{"formula": "CdY2SiO6", "sg": "R-3", "xc": "PBEsol", "atomic volume [Å³ per atom]": 11.6}